Task: estimate the r2SCAN+DMFT at 600 K with a fixed double counting, paramagnetic, from the conductivity under 0.5 eV result for Zr₂CoAl₃ in No. 166 (double counting: fixed, kelvin: 600, wavelength: 633).
Answer: ħω_p (DMFT, σ(ω) integrated from 0 to 0.5 eV) 4.11 eV

Task: estimate the an independent-particle absorption spectrum (r2SCAN, shifted to HSE06's gap) result for BaAg₂SnS₄ in No. 23 (gap: HSE06, wavelength: 589, thickness: 500).
Answer: calculated absorption onset relative to the band gap 1.40 eV, real refractive index (589 nm) 2.59 and Δn at 589 nm 0.172

Task: estimate the r2SCAN+rVV10 result for CsZr₂Cl₉ in No. 13.
Answer: total magnetic moment per atom 0.00 Bohr magnetons per atom

Q: What does r2SCAN meta-GGA give for NbNi₂B₂ in No. 139?
A: The bulk modulus is 284 GPa.

Task: estimate the an optimally tuned hybrid (PBE-based) result for Na₂PdSe₂ in No. 36.
Answer: tuned short-range Hartree–Fock exchange fraction 30.6 % and spread Ω of the Wannier function used in the optimal tuning 2.38 Å²

Task: estimate the r2SCAN+rVV10 result for Zr3InS in Cmcm.
Answer: crystal density 6.67 g/cm³, E_compound − E_competing phases 12 meV/atom, cohesive energy E_c 5.71 eV atom⁻¹ and electronic density of states at the Fermi level N(E_F) 0.58 per eV per atom

Q: What does DFT (PBEsol) give for Zr2Ga3 in Fdd2?
A: The E_f is -0.68 eV atom⁻¹.

Q: What does r2SCAN meta-GGA give for CaZr₂Ir₂(114) in No. 139?
A: The work function φ is 3.33 eV.

Q: What does a fit to the RPA's screening (on r2SCAN's bands) give for ordered CdSiAs₁.₅P₀.₅ in No. 5?
A: The inverse screening radius is 1.21 Å⁻¹.

Q: What does r2SCAN meta-GGA give for CaRh3Ge2 in P6/mmm?
A: The shear modulus G is 81 GPa and the tensile modulus is 206 GPa.

Q: What does r2SCAN+rVV10 give for the (001) surface of Mg2HgSe3 in I-4m2?
A: The ionization potential (IP) is 6.12 eV.

Q: What does the study of doping limits (r2SCAN, against HSE06's band edges) give for Ga₄GeSb₂Te in No. 121?
A: The n-type Fermi-level limit below E_C is 0.46 eV, the p-type Fermi-level pinning energy above the valence-band maximum is -0.05 eV and the larger of the doping-limit offsets E_C − E_lim(n) and E_lim(p) − E_V is 0.46 eV.

Q: What does DD-r2SCANH with spin-orbit coupling give for Rb2C2O4 in Pbam?
A: The lowest direct band-to-band transition energy minus band gap in DD-r2SCANH is 0.00 eV.

Q: What does r2SCAN+rVV10 give for Hg₃(BO₃)₂(112̄0) in No. 167?
A: The semilocal ionisation potential IP = E_vac − E_V is 7.48 eV and the electron affinity (semilocal DFT) is 4.55 eV.

Q: What does r2SCAN meta-GGA give for Li₃GdAs₂(0001) in No. 164?
A: The ionization potential (IP) is 3.11 eV.

Q: What does HSE06 hybrid DFT give for Ca₂SnO₄ in No. 55?
A: The minimum anti-site pair energy is 2.16 eV.

Task: estimate the r2SCAN meta-GGA result for GdNi₄In(210) in No. 216.
Answer: E_surf 1.74 J/m²

Q: What does r2SCAN meta-GGA give for Fe₂CoAl₄(101) in No. 139?
A: The E_surf is 1.69 J/m².

Task: estimate the r2SCAN meta-GGA result for triclinic ZnMoO₄(011̄).
Answer: E_surf 0.31 J/m²

Q: What does HSE06 hybrid DFT give for Tl5I2Cl3 in C2/m?
A: The calculated smallest direct gap is 2.71 eV and the calculated electronic band gap E_g with SOC included is 2.44 eV.

Task: estimate the r2SCAN+rVV10 result for ScTeSe in No. 63.
Answer: minimum anti-site pair energy 2.90 eV

Q: What does r2SCAN meta-GGA give for Sc₂InSe in No. 194?
A: The total magnetic moment per atom is 0.00 Bohr magnetons per atom.

Q: What does the study of a defect (r2SCAN+rVV10, against HSE06's band edges) give for the In_Pb defect in PbS in No. 62?
A: The defect formation enthalpy at mid-gap E_F under the growth conditions most favourable to the defect is 0.31 eV.

Task: estimate the r2SCAN meta-GGA result for W₂NiP₃ in No. 12.
Answer: shear modulus G 113 GPa and tensile modulus 288 GPa